Computed values

PBEsol gives a (010) slab of YSc₄Hf (Amm2, no. 38) (9.8 Å thin film) a specific surface energy of 1.34 J m-2. LDA gives Sn₃Ge₇ (Imm2, no. 44) a D(E) averaged from about 0.4 eV below to about 0.4 eV above EF of 0.074 states/eV per atom. PBEsol gives the (100) surface of TaMo2B2 (P4/mbm) (6.1 Å film) a theoretical energy band gap of 0.00 eV. HSE06 predicts that a Ga dopant on a Hg site in MgCd₂HgSe₄ (I-42m, no. 121) (site fraction 1/5) has a theoretical maximum gap around the Fermi energy of 1.491 eV and a theoretical E_LUMO − E_HOMO of 0.000 eV. PBEsol predicts that Pb₅SSe₄ (Immm, no. 71) has a theoretical energy band gap of 0.17 eV. PBEsol predicts that a neutral Pt-on-Zn antisite (5-fold site) in Y3Pt2Zn9 (C2/m) (28-atom cell) (remark: doubtful: it relaxed to a cell whose proportions differ from the given one's by over 8%) has a D(E) averaged from about 0.4 eV below to about 0.4 eV above EF of 0.476 states/eV per atom. r2SCAN predicts that a (11-20) slab of Cs₂Rb₂HgBi₂ (R-3m, no. 166) (12.7 Å thin film) has an EA of 2.00 eV. LDA gives In5AlSb6 (P3m1) a theoretical E_LUMO − E_HOMO of 0.000 eV. PBEsol gives a (0001) surface slab of EuHg₃ (≈8-Å-thick layer) (remark: not the ground state) a unit-cell parameter a of 6.693 angstrom, a mean nearest-neighbor separation of 3.179 angstrom and a distance between the outermost atomic planes of 5.283 angstrom. r2SCAN gives a (11-20) slab of Pt₂Cu₃Al₂ (R3m, no. 160) (6.9 Å thin film) a work function of 4.65 eV. PBEsol predicts that Mg₂CdHgTe₃Se (P1, no. 1) has a mean atomic volume of 32.1 Å³ per atom. PBEsol predicts that a neutral Co vacancy (site 1 of 3) in Co5Ge (Cmmm) (36-atom cell) has a D(E) averaged from about 0.4 eV below to about 0.4 eV above EF of 1.222 states/eV per atom, a DOS spin polarization near EF of -44.64 %, a net μ_spin per cell of 36.4 μB and a highest spin magnetic moment among all atomic sites of 1.450 μB.